First-principles data

compound & system & method & remark & result \\
\hline
clean Cu(111) & tris(dimethylamino)silane adsorbed on a full inhibitor layer of butanethiol (bound by BuSH → C4H9S* + ½ H2; 6.1 per nm²), less one molecule per cell,, A = 1.48 nm², P = 10 Pa & transition-state theory on optB88-vdW//r2SCAN+rVV10 & not checked against measurements; with estimated vibrations & log10 of the equilibrium fractional coverage by the intact molecule, ignoring reactions (250 °C) -8.2 \\
bare Ru(0001) & reaction Mn(EtCp)2 → C14H17Mn* + H* (by C-H scission; Mn(EtCp)2 = bis(ethylcyclopentadienyl)manganese), 1.01 nm² cell & RPBE//r2SCAN+rVV10 & r2SCAN+rVV10 missed its lab check on barriers; crowded by its periodic images; the adsorbed molecule has a nearly broken bond & activation barrier (from the adsorbed state) 0.28 eV \\
amorphous SiO$_2$ with 4.1 OH per 100 Å² of surface & reaction O-H* + Ru(tmm)(CO)3 → O-Ru(CO)3(tmm·H)* (Ru(tmm)(CO)3 = tricarbonyl(trimethylenemethane)ruthenium) at a full inhibitor layer of octylphosphonic acid (bound by OctPO3H2 + OH* → PC8H18O3* + H2O; 4.1 per nm²), less one molecule per cell,, A = 1.45 nm², P = 10 Pa & transition-state theory on r2SCAN+rVV10 & not checked against measurements; an unconfirmed saddle; one patch of a glass that a learned potential made; the product can fall back, so it assumes a further step that takes 1 s; the reference layer relaxed to a lower form; the slab has a lower form; with estimated vibrations & log10 of the net rate per site in s⁻¹, ignoring competing reactions (150 °C) -25.3; log10 of the net rate per site in s⁻¹, ignoring competing reactions (250 °C) -23.2; log10 of the net rate per site in s⁻¹, ignoring competing reactions (350 °C) -21.8 \\
amorphous HfO$_2$ with 6.7 OH per 100 Å² of surface & reaction O-H* + Ru(acac)3 → O-Ru(acac)2* + Hacac (Ru(acac)3 = tris(acetylacetonato)ruthenium), lateral cell area: 2.39 nm² & optB88-vdW//r2SCAN+rVV10 & not checked against measurements; one patch of a glass that a learned potential made & reaction energy (from the separated reactants to the adsorbed products) -1.06 eV; reaction energy (from the separated reactants to the separated products) -0.49 eV; desorption energy of the gaseous product 0.57 eV \\
TiN(100) (clean surface) & diethylzinc adsorbed on a full inhibitor layer of aniline (bound by aniline → C6H6N* + ½ H2; 4.5 per nm²), lateral cell area: 1.78 nm² & optB88-vdW//r2SCAN+rVV10 & not checked against measurements & molecular adsorption energy (negative if bound) -0.56 eV \\
clean W(110) & reaction C5H14NSi* → CH2* + C4H12NSi* at a full inhibitor layer of (dimethylamino)trimethylsilane (bound by SiMe3(NMe2) → SiC5H14N* + ½ H2; 2.0 per nm²), lateral cell area: 1.48 nm² & RPBE//r2SCAN+rVV10 & r2SCAN+rVV10 missed its lab check on layers' densities and losses; the products may lie far above their lowest places & reaction energy (to the adsorbed products) 0.00 eV \\
amorphous MoO$_3$ with 4.1 OH per nm² (a model of molybdenum's native oxide) on which MoO$_2$Br$_2$ has reacted with a surface O-H* to give O-MoO$_2$Br* and HBr & reaction MoO2Br* + H2 → (MoO2Br·H2)* (with its H-H bond parted), lateral cell area: 1.46 nm² & HSE06-D3(BJ)//r2SCAN+rVV10 & not checked against measurements; one patch of a glass that a learned potential made; the path was followed in a higher electronic state; the precursor's own reaction is doubtful & reaction energy (from the separated reactants to the adsorbed products) -1.23 eV \\
a-Si$_3$N$_4$ with 4.3 NH$_2$/nm² and 4.3 NH/nm² & bis(ethylcyclopentadienyl)ruthenium adsorbed on a full inhibitor layer of phenol (bound by phenol → C6H5O* + H*; 1.7 per nm²), less one molecule per cell,, lateral cell area: 1.16 nm² & transition-state theory on HSE06-D3(BJ)//r2SCAN+rVV10 & not checked against measurements; one patch of a glass that a learned potential made; the slab has a lower form; with estimated vibrations & Arrhenius activation energy of molecular desorption (250 °C) 1.24 eV; log10 of the rate constant of molecular desorption in s⁻¹ (150 °C) 3.4; log10 of the rate constant of molecular desorption in s⁻¹ (250 °C) 6.3; log10 of the rate constant of molecular desorption in s⁻¹ (350 °C) 8.2 \\